Calculated properties

ωB97M-V//ωB97X-D3(BJ) run on gas-phase dissociative electron attachment e⁻ + Ge(hmds)(OH) → Ge(hmds) + OH⁻, hmds: bis(trimethylsilyl)amido (remark: not checked against measurements) finished: thermochemical threshold energy at 0 K = 2.67 eV
CCSD(T)//ωB97X-D3(BJ) run on gas-phase dissociative electron attachment e⁻ + SiCl4(NHMe2) → SiCl3(NHMe2)⁻ (as loosely held pieces) + Cl (remark: not checked against measurements) finished: thermochemical threshold energy at 0 K = 1.49 eV
CCSD(T)//ωB97X-D3(BJ) run on the gas-phase ion-pair formation e⁻ + HNsBu2 → CH3CH2CHNHCH(CH3)CH2CH3⁺ + CH3⁻ + e⁻, parent molecule: di-sec-butylamine (remark: not checked against measurements) finished: thermochemical threshold energy at 0 K = 8.34 eV
r2SCAN-D4//ωB97X-D3(BJ) run on gas-phase dissociative ionization e⁻ + AlMe(SMe) → AlMe + SMe⁺ (rearranged) + 2 e⁻ (remark: not checked against measurements) finished: thermochemical threshold energy at 0 K = 10.56 eV
B2GP-PLYP-D3(BJ)//ωB97X-D3(BJ) run on gas-phase ion-pair formation e⁻ + YCp2(SH) → YCp(SH)⁺ + Cp⁻ + e⁻ (remark: not checked against measurements) finished: thermochemical threshold energy at 0 K = 8.43 eV
CCSD(T)//ωB97X-D3(BJ) run on gas-phase dissociative electron attachment e⁻ + ZrH(NHMe)3 → ZrH(NHMe)2⁻ + NHMe (remark: not checked against measurements) finished: thermochemical threshold energy at 0 K = 3.80 eV
CCSD(T)//ωB97X-D3(BJ) run on gas-phase dissociative electron attachment e⁻ + GeH2(NMe2)2 → GeH2(NMe2)⁻ + NMe2 (remark: not checked against measurements) finished: thermochemical threshold energy at 0 K = 1.56 eV
B2GP-PLYP-D3(BJ)//ωB97X-D3(BJ) run on gas-phase dissociative electron attachment e⁻ + MoO2H(iPr-amd) → MoO2H⁻ + iPr-amd, iPr-amd: N,N'-diisopropylacetamidinato (remark: not checked against measurements) finished: thermochemical threshold energy at 0 K = 2.93 eV
ωB97M-V//ωB97X-D3(BJ) run on the gas-phase dissociative ionization e⁻ + AlCl2(iPr-amd) → AlCl2 + iPr-amd⁺ (rearranged) + 2 e⁻, iPr-amd: N,N'-diisopropylacetamidinato (remark: not checked against measurements) finished: thermochemical threshold energy at 0 K = 11.03 eV
ωB97M-V//ωB97X-D3(BJ) run on gas-phase dissociative ionization e⁻ + Y(NH2)(NEtMe)2 → Y(NEtMe)2 + NH2⁺ + 2 e⁻ (remark: not checked against measurements) finished: thermochemical threshold energy at 0 K = 15.36 eV
r2SCAN-D4//ωB97X-D3(BJ) run on gas-phase ion-pair formation e⁻ + In(NMe2)2 → In(NMe2)⁻ + NMe2⁺ (rearranged) + e⁻ (remark: not checked against measurements) finished: thermochemical threshold energy at 0 K = 6.35 eV
CCSD(T)//ωB97X-D3(BJ) run on gas-phase dissociative ionization e⁻ + BMe2(Me-amd) → BMe2 + Me-amd⁺ (rearranged) + 2 e⁻, Me-amd: N,N'-dimethylacetamidinato (remark: not checked against measurements) finished: thermochemical threshold energy at 0 K = 13.40 eV
CCSD(T)//ωB97X-D3(BJ) run on the gas-phase dissociative electron attachment e⁻ + AcOtBu → (CH3)3COC(O)CH2 + H⁻, parent molecule: tert-butyl acetate (remark: not checked against measurements) finished: thermochemical threshold energy at 0 K = 3.48 eV
B2GP-PLYP-D3(BJ)//ωB97X-D3(BJ) run on gas-phase ion-pair formation e⁻ + ScCp2(SiH3) → ScCp2⁺ + SiH3⁻ + e⁻ (remark: not checked against measurements) finished: thermochemical threshold energy at 0 K = 6.41 eV
PBE0-D3(BJ)//ωB97X-D3(BJ) run on the gas-phase dissociative electron attachment e⁻ + Zn(dmp)2 → Zn(dmp)⁻ (rearranged) + dmp, dmp: 3-dimethylaminopropyl (remark: not checked against measurements) finished: thermochemical threshold energy at 0 K = 2.71 eV
ωB97M-V//ωB97X-D3(BJ) run on Pd(OH)(hfac) + e⁻ → Pd(OH) + hfac⁻ (gas-phase DEA), hfac: hexafluoroacetylacetonato (remark: not checked against measurements) finished: thermochemical threshold energy at 0 K = -1.16 eV